Calculated properties

| Formula | Space group | System | Functional | Remark | Result |
|---|---|---|---|---|---|
| NiCoZrHf | Amm2 | - | PET-OMat-S (machine-learned potential) | - | frequency of the lowest Γ-point optical mode (negative values denote imaginary frequencies) 108.5 cm-1 |
| β-diarsenic tritelluride | - | Ta on the As site, substitution level 1/14 | PBEsol+SOC | doubtful: the moment doesn't fit the electron count, so bands are partly filled on this k-mesh | total magnetization of the cell 1.343 μB; maximum local spin moment 0.496 μB; max. abs. orbital moment on a single atom 0.104 μB |
| TaSrNO2 | I4cm | neutral N vacancy, 40 atoms per supercell | DFT-PBEsol | - | maximum local spin moment 0.027 μB |
| NiYF5 | C2/c | - | DFT-PBEsol | not the ground state | bulk modulus B0 100 GPa |
| Cu2Tl2GeTe4 | Fmm2 | neutral Te vacancy (site 2 of 2), 36 atoms per supercell | HSE12 | doubtful | calculated largest energy gap near the Fermi level 0.966 eV; calculated energy gap between occupied and unoccupied states 0.966 eV |
| Ba2HfZr2O8 | C2/m | - | DSH | - | calculated bandgap 7.0 eV |
| AlInSe2 | I4/mcm | (100) facet, 12.2 Å thin film | DFT (LDA) | doubtful: it includes the strain energy of another functional's geometry | γ_surf 0.2 J m-2 |
| Ga3In3STe5 | Cm | isolated sheet, layer count 2 | HSE06+D3(BJ) | doubtful | ionization potential 5.4 eV |